Simulation summary

Q: What does r2SCAN give for a (111) slab of cubic HgF<sub>2</sub>?
A: The CO adsorption energy with the functional used in this calculation is -0.29 eV and the CO bond distance in the adsorbed state is 1.121 Å.

Task: estimate the r2SCAN result for the (110) surface of LiMg2AlF8 (space group P-421m).
Answer: CO adsorption energy with the functional used in this calculation -0.75 eV

Task: estimate the r2SCAN result for a (010) slab of AgRh<sub>2</sub>F<sub>7</sub> (space group Imma, #74).
Answer: CO adsorption energy with the functional used in this calculation -2.31 eV and CO bond distance in the adsorbed state 1.132 Å

Q: What does r2SCAN give for a (013) slab of Mg<sub>3</sub>Cr<sub>2</sub>F<sub>12</sub> (space group P2<sub>1</sub>2<sub>1</sub>2, #18)?
A: The CO adsorption energy with the functional used in this calculation is -1.17 eV and the CO bond distance in the adsorbed state is 1.117 Å.

Task: estimate the r2SCAN result for a (11-2) slab of AlZrF<sub>7</sub> (space group P2<sub>1</sub>/c, #14).
Answer: CO adsorption energy with the functional used in this calculation -0.67 eV

Task: estimate the r2SCAN result for a (01-12) slab of LuYCl<sub>6</sub> (space group R-3, #148).
Answer: CO adsorption energy with the functional used in this calculation -0.63 eV

Task: estimate the r2SCAN result for a (112) slab of LiLuF<sub>4</sub> (space group I4<sub>1</sub>/a, #88).
Answer: CO adsorption energy with the functional used in this calculation -0.33 eV

Task: estimate the r2SCAN result for a (0001) slab of LuF<sub>3</sub> (space group P-3c1, #165).
Answer: CO adsorption energy with the functional used in this calculation -0.34 eV

Task: estimate the r2SCAN result for a (001) slab of NaLuCl<sub>4</sub> (space group Pbcn, #60).
Answer: CO adsorption energy with the functional used in this calculation -0.55 eV

Q: What does r2SCAN give for a (001) slab of Sr<sub>5</sub>Zr<sub>3</sub>F<sub>22</sub> (space group P2<sub>1</sub>2<sub>1</sub>2, #18)?
A: The CO adsorption energy with the functional used in this calculation is -0.24 eV.

Task: estimate the r2SCAN result for a (110) slab of Mg<sub>3</sub>Co<sub>2</sub>F<sub>12</sub> (space group P-42<sub>1</sub>m, #113).
Answer: CO adsorption energy with the functional used in this calculation -0.58 eV

Task: estimate the r2SCAN result for the (10-10) surface of GaAlF6 (space group R-3).
Answer: CO adsorption energy with the functional used in this calculation -0.46 eV and CO bond distance in the adsorbed state 1.118 Å

Task: estimate the r2SCAN+rVV10 result for a (11-20) slab of KBe<sub>6</sub>I<sub>13</sub> (space group R-3, #148).
Answer: CO adsorption energy with the functional used in this calculation -0.10 eV

Task: estimate the r2SCAN result for the (11-20) surface of NaSc6SiBr12 (space group R-3).
Answer: CO adsorption energy with the functional used in this calculation -0.70 eV and CO bond distance in the adsorbed state 1.129 Å